First-principles data

When AlC$_{2}$Nb$_{4}$Ru (space group P$\bar{3}$m1) (+2.25% shear, axes [0001] and [11$\bar{2}$0]) is calculated with LDA, the density of states within about 0.4 eV of the Fermi energy is 0.483 states/eV per atom, the energy relative to the unstrained structure is 2.068 meV per atom and the shearing stress (τ) is 2.185 GPa.

We ran optB88-vdW on NbS$_{3}$TeW (space group P$\bar{6}$m2) (remark: doubtful) and found that its density of states within about 0.4 eV of the Fermi energy is 0.403 states/eV per atom.